DFT results

[MACE-MPA-0 (machine-learned potential)] Cu5Ni2 (C2/m), (100) surface plane, 4.0 Å thick film: surface energy = 1.8 J/m^2
[r2SCAN] In (R-3m), (10-11) surface plane, 8.6 Å thick film: surface energy = 0.3 J/m^2; vs experiment: In (I4/mmm): mean surface energy = 0.63 J/m² (generally measured just below melting point)
[PBE] Cu2NbTi (P2/m), (100) surface plane, 9.6 Å thick film (remark: doubtful: it includes the strain energy of another functional's geometry): surface energy = 2.1 J/m^2
[PBEsol] Li4PCl (R-3m), (11-20) surface, 6.3 Å film: surface energy = 0.5 J/m^2